Simulation summary

When Er7Ni2Te2 (Imm2, #44) is calculated with r2SCAN meta-GGA, the minimum erbium–nickel bond distance d_min is 2.75 Å and the minimum erbium–tellurium bond distance d_min is 3.10 Å.